DFT results

transition-state theory on rev-vdW-DF2//r²SCAN+rVV10 predicts that the reaction C6H11* + H2 → C6H12 + H* at a full inhibitor layer of 3-hexyne (bound by hexyne + H* → C6H11*; 3.0 per nm²) on hydroxylated ZrO2(-111) in the monoclinic phase, with 4.5 bridging OH/nm² (at a gas pressure of 10 Pa, in a 1.33 nm² simulation cell) (remark: r2SCAN+rVV10 missed its lab check on layers' densities and losses; the adsorbed and transition states count from slightly different forms of the surface; the reference surface relaxed to a lower form; with estimated vibrations) has a log10[k(250 °C)/s⁻¹] for the adsorbed precursor state reacting of -13.4.

r²SCAN (VASP) predicts that substitutional As on the Si site at the (4,4) quadruple Shockley stacking fault on the (0001) plane in SiC (space group P63mc, hexagonal) (polytype 4H, Zhdanov numbers along the outward normal of the Si face, net charge +1) (remark: not checked against measurements; uncertain by about 0.01 eV from the potential step across the fault) has an energy change on moving the guest from a bulk cubic site on its lower-energy side of the polar fault to the site nearest the fault plane (negative if bound) of 0.128 eV and an energy change on moving the guest from a bulk cubic site on its lower-energy side of the polar fault to the lowest-energy site near the fault (negative if bound) of 0.088 eV.

B2GP-PLYP-D3(BJ)//ωB97X-D3(BJ) predicts that the gas-phase dissociative ionization e⁻ + GeMeF2 → GeF2 + CH3⁺ + 2 e⁻ (remark: not checked against measurements) has a 0 K thermochemical threshold energy of 10.76 eV.

RPBE//rev-vdW-DF2 gives the reaction Ru(EtCp)2* → Ru(cyclo[C(CHCH3)CHCHCHCH])(EtCp)* + H* on Ru(0001) a transition-state energy referenced to the vapour-phase reactant of 1.27 eV.

ωB97M(2)//PBE0-D3(BJ) predicts that the gas-phase reaction CH3CH2CHCH2 → CH2CHCH2 + CH3 has a reaction enthalpy at 298 K of 320.1 kJ mol⁻¹.

RPBE on r²SCAN+rVV10 geometries gives one Zr atom on free-standing pristine monolayer GaS (remark: the same calculation in r2SCAN+rVV10 missed its lab check; the atom pulls one of the sheet's from its place) a transition-state energy relative to the isolated atom, for passage through the sheet of -1.80 eV.

DD-r²SCAN gives a Ga-vacancy complex (Ga_Si–V_Si) in diamond cubic Si (net spin moment: 0 μB for charge +1, 1 μB for charge 0) (remark: the carrier changes its orbital on the way; from an extrapolated curve; such barriers missed their lab check, and real ones can be far lower) a classical electron-capture energy barrier from the crossing of the configuration-coordinate curves, initial charge +1 of 1.78 eV.

ωB97M(2)//PBE0-D3(BJ) gives the gas-phase reaction PH2(OtBu) → PH + tBuOH (remark: not checked against measurements; the products need a change of spin) a single-step enthalpy barrier at 298 K of 258.7 kJ mol⁻¹.